Simulation summary

transition-state theory on rev-vdW-DF2//r²SCAN+rVV10 (no better than guessing on published processes) run on bare Mo(110) versus amorphous SiO2 with 4.1 OH per nm², initial uptake of MoCl5 after the inhibitor CF3COOH (100 Pa; a layer with a one-molecule gap in each cell wherever it stays), precursor at 10 Pa (remark: this method missed its lab check on sticking probabilities; first steps on ideal surfaces, not a film's selectivity; one patch of a glass that a learned potential made; the limits are for a further step that takes 1 s or no time; the slab has a lower form; this approach missed its lab check on selectivity; uptake on Mo(110) is rough) finished: log10 uptake-rate ratio, Mo(110) over SiO2, at 250 °C (lower bound) = -1.9, log10 uptake-rate ratio, Mo(110) over SiO2, at 400 °C (lower bound) = -4.5, upper limit of log10 of the uptake rate on Mo(110) over that on SiO2 at 250 °C = 2.0, upper limit of log10 of the uptake rate on Mo(110) over that on SiO2 at 400 °C = 2.5